Computed values

BaLaPt4 (No. 216) was studied in MS-B86bl, where its mean atomic volume equals 20.1 Å3/atom. CTaTi3 (No. 221) was studied in LDA+SOC, where its formation enthalpy equals -0.28 eV per atom. Within DFT-r2SCAN, Ga2S4Sb (No. 87) (+0.8% equibiaxial strain in (001)) is found to have a mean atomic volume of 24.3 Å3/atom. Within DFT-r2SCAN, ordered Cd0.25Hg0.75S0.25Se0.75 (No. 6) is found to have a mean atomic volume of 28.5 Å3/atom. Al2BaSe4 (No. 66) was studied in DD-RSH-CAM, where its theoretical E_gap equals 4.67 eV. Within DFT-PBEsol, Al5InSbAs5 (Cm) is found to have a formation enthalpy of -0.11 eV per atom. AsBa4ITe2 (No. 139) was studied in DFT-PBEsol, where its bulk modulus K equals 30 GPa. Ge2La2Se (No. 166) (pressurized to 8 GPa) was studied in DFT-PBEsol, where its lowest q = 0 optical phonon frequency ν_opt (minus sign if imaginary) equals 115.4 cm-1. La3N2Se (No. 12) was studied in MACE-MPA-0 (machine-learned potential), where its mean atomic volume equals 21.6 Å3/atom. NbPSi (No. 129) was studied in PET-OMAD-S (machine-learned potential) (remark: without LO-TO splitting), where its highest Γ-point phonon frequency equals 458 cm-1. Br4I2K2Te (No. 87) was studied in DFT-PBEsol, where its bulk modulus K equals 11 GPa. Within DFT-PBEsol, C3Ta2Ti4 (No. 156) is found to have a formation enthalpy of -0.65 eV per atom. Ca2ZnPAs (Cmc21) was studied in MACE-MPA-0 (machine-learned potential), where its formation enthalpy equals -0.98 eV per atom. Within DFT-r2SCAN, AuLaPbSeTe2 (No. 63) is found to have a ρ_calc of 8.095 g cm⁻³, an avg. NN distance r_NN of 2.878 Å, a lattice parameter along the a axis of 4.388 Å, a b-axis lattice constant of 14.81 Å, a unit-cell parameter c of 11.08 Å and a mean bond length between the Au site and its 4 nearest neighbours of 2.747 Å. Within r2SCAN+D3(BJ), Au3NbTa (No. 63) is found to have a N(E) within ~0.2 eV of E_F of 0.599 states/eV per atom. Within BLYP, PdPtScZn (No. 119) is found to have a mean atomic volume of 17.0 Å3/atom. FrLuTe2 (No. 194) was studied in TASK, where its theoretical E_g^dir equals 3.462 eV. Within SevenNet-l3i5 (machine-learned potential), Hf2WN (Immm) is found to have a mean atomic volume of 15.8 Å3/atom. Within DFT-PBEsol, GaMn (No. 221) (remark: without LO-TO splitting) is found to have a highest Γ-point phonon frequency of 263 cm-1. AsBiCs2Sr2 (No. 99) was studied in DFT-r2SCAN, where its theoretical E_gap equals 1.35 eV. Within TM, S2V (No. 205) is found to have a magnetic moment of 1.00 μB per atom. Within PET-OMAD-S+D3(BJ) (machine-learned potential), ordered Al0.4In0.2Ga0.4As (No. 8) (-1.2% equibiaxial strain in (010)) is found to have a mean atomic volume of 22.7 Å3/atom. Within DFT-HSE06, TiV2C2 (R-3m) is found to have a N(E) within ~0.2 eV of E_F of 0.216 states/eV per atom. Within DFT-HSE06, Co2FeZn (P4/mmm) (remark: doubtful: it relaxed to a cell whose proportions differ from the given one's by over 8%) is found to have a theoretical E_gap of 0.00 eV. Within DFT-PBEsol, BeMgSe2 (No. 122) is found to have a m_e* of 0.38 m_e. Within DFT-r2SCAN, ordered Ba0.5Sr0.5Au2 (No. 71) is found to have a N(E) within ~0.2 eV of E_F of 0.288 states/eV per atom. B4NP2As (Pmm2) was studied in r2SCAN+rVV10+SOC, where its m_e* equals 0.32 m_e. Within DFT-HSE06, HfRu2Si2 (No. 139) (remark: without LO-TO splitting) is found to have a highest Γ-point phonon frequency of 520 cm-1. Within OFR2, Mg7Sb (No. 187) is found to have a formation enthalpy of -0.06 eV per atom. HgLuO2Y (No. 107) was studied in rev-vdW-DF2, where its N(E) within ~0.2 eV of E_F equals 0.221 states/eV per atom. Within DFT-HSE06, CoSi2 (No. 64) is found to have a formation enthalpy of -0.28 eV per atom. Measurements on CoSi2 (Fm-3m) find a formation enthalpy of -102.9 kJ/mol, or -0.3555 eV/atom. Within PBEsol+DMFT, AuHfNiZn (No. 216) is found to have a largest local d moment surviving at long times in the paramagnet of 0.106 Bohr magnetons, a largest instantaneous d-shell magnetic moment of 0.986 Bohr magnetons and a quasi-particle mass in units of the bare band mass of 1.200.